[DFT-r2SCAN] hexagonal SrHg2 [P6/mmm, hexagonal]: ε2 at 3 eV excluding the intraband (Drude) term = 5.6, ε2 at 5 eV excluding the intraband (Drude) term = 3.6
[DFT-r2SCAN] Ta3VIr4 [P2/m]: ε2 at 0.5 eV excluding the intraband (Drude) term = 64, ε2 at 0.75 eV excluding the intraband (Drude) term = 42, ε2 at 1 eV excluding the intraband (Drude) term = 32, ε2 at 1.25 eV excluding the intraband (Drude) term = 16, ε2 at 1.5 eV excluding the intraband (Drude) term = 14, ε2 at 2 eV excluding the intraband (Drude) term = 21
[DFT-r2SCAN] GdRuGa3 [Pm-3m]: ε2 at 0.5 eV excluding the intraband (Drude) term = 48, ε2 at 0.75 eV excluding the intraband (Drude) term = 28, ε2 at 1 eV excluding the intraband (Drude) term = 19, ε2 at 1.25 eV excluding the intraband (Drude) term = 22, ε2 at 1.5 eV excluding the intraband (Drude) term = 28, ε2 at 2 eV excluding the intraband (Drude) term = 21
[DFT-r2SCAN] orthorhombic BaZr5N7 [Cmcm, orthorhombic]: ε2 at 3 eV excluding the intraband (Drude) term = 5.0, ε2 at 5 eV excluding the intraband (Drude) term = 7.8
[DFT-r2SCAN] tetragonal CrCo3Ni4 [I4/mmm, tetragonal]: ε2 at 0.5 eV excluding the intraband (Drude) term = 64, ε2 at 0.75 eV excluding the intraband (Drude) term = 64, ε2 at 1 eV excluding the intraband (Drude) term = 73, ε2 at 1.25 eV excluding the intraband (Drude) term = 55, ε2 at 1.5 eV excluding the intraband (Drude) term = 46, ε2 at 2 eV excluding the intraband (Drude) term = 33
[DFT-r2SCAN] orthorhombic NiCu4Sn [Pmmn, orthorhombic]: ε2 at 3 eV excluding the intraband (Drude) term = 8.7, ε2 at 5 eV excluding the intraband (Drude) term = 8.0
[DFT-r2SCAN] ScZr3O [Pm-3m]: ε2 at 3 eV excluding the intraband (Drude) term = 14, ε2 at 5 eV excluding the intraband (Drude) term = 6.2
[DFT-r2SCAN] tetragonal CaYZn [I4mm, tetragonal]: ε2 at 3 eV excluding the intraband (Drude) term = 5.6, ε2 at 5 eV excluding the intraband (Drude) term = 4.5
[DFT-r2SCAN] monoclinic Au4ZnAl [C2/c, monoclinic]: ε2 at 3 eV excluding the intraband (Drude) term = 6.8, ε2 at 5 eV excluding the intraband (Drude) term = 4.4
[r2SCAN+rVV10] La4PdPtI2 [P2/m]: ε2 at 0.5 eV excluding the intraband (Drude) term = 26, ε2 at 0.75 eV excluding the intraband (Drude) term = 27, ε2 at 1 eV excluding the intraband (Drude) term = 15, ε2 at 1.25 eV excluding the intraband (Drude) term = 20, ε2 at 1.5 eV excluding the intraband (Drude) term = 15, ε2 at 2 eV excluding the intraband (Drude) term = 7.2
[DFT-r2SCAN] orthorhombic Ba2Ga3Si [Fmmm, orthorhombic]: ε2 at 3 eV excluding the intraband (Drude) term = 15, ε2 at 5 eV excluding the intraband (Drude) term = 8.5
[DFT-r2SCAN] Sc2Se [C2/m]: ε2 at 0.5 eV excluding the intraband (Drude) term = 39, ε2 at 0.75 eV excluding the intraband (Drude) term = 30, ε2 at 1 eV excluding the intraband (Drude) term = 22, ε2 at 1.25 eV excluding the intraband (Drude) term = 13, ε2 at 1.5 eV excluding the intraband (Drude) term = 12, ε2 at 2 eV excluding the intraband (Drude) term = 13